VWC2 (Pmm2, no. 25) by r²SCAN => formation energy -0.2 eV per atom
SnGeTeSe (Cm, no. 8) by PBE => formation energy -0.2 eV per atom
Ga3PAsSb (Imm2) by PET-MAD-S 1.6 (machine-learned potential) => formation energy -0.4 eV per atom
LuPdGe (P63mc, no. 186) by PBE => formation energy -0.9 eV per atom